First-principles data

compound & symmetry & method & remark & calculated bandgap [eV] \\
\hline
monoclinic Na$_{4}$PdGeO$_{6}$ & C2 & r2SCAN meta-GGA & - & 2.0 \\
Rb2CuBr4 & P4/mmm & HSE06 hybrid DFT & - & 2.2 \\
Ta6Mo5Ni & Immm & r2SCAN meta-GGA & - & 0.0 \\
tetragonal BaCu$_{6}$Sn$_{2}$ & P4/mmm & r2SCAN meta-GGA & - & 0.0 \\
triclinic C$_{41}$H$_{35}$FeNP$_{2}$ & P1 & HSE06 hybrid DFT & - & 3.4 \\
monoclinic Fr$_{2}$Cd$_{2}$S$_{3}$ & C2/m & HSE06 hybrid DFT & - & 2.2 \\
hexagonal Y$_{3}$Mg$_{3}$Pd$_{2}$Al & P-62m & r2SCAN meta-GGA & - & 0.0 \\
orthorhombic Na$_{2}$TeO$_{4}$ & Pbcn & HSE06 hybrid DFT & - & 3.9 \\
SrUNbO6 & P-31c & HSE06 hybrid DFT & - & 3.4 \\
hexagonal Y$_{3}$Rh$_{9}$Sn$_{3}$P$_{2}$ & P-62m & HSE06 hybrid DFT & - & 0.0 \\
monoclinic Li$_{2}$CeNdSe$_{4}$ & P2/m & HSE06 hybrid DFT & 4f levels left out & 2.2 \\
monoclinic Rb$_{2}$La$_{2}$CeO$_{6}$ & C2/m & HSE06 hybrid DFT & - & 4.3 \\
orthorhombic Mg$_{3}$Pt$_{2}$Ge$_{3}$ & Cmcm & r2SCAN meta-GGA & - & 0.0 \\
rhombohedral Ba$_{6}$RhAg & R-3 & r2SCAN meta-GGA & - & 0.0 \\
Nb2W3Mo4 & P-3m1 & r2SCAN meta-GGA & - & 0.0 \\
trigonal Ca$_{2}$SeBr$_{2}$ & P-3m1 & HSE06 hybrid DFT & - & 4.2 \\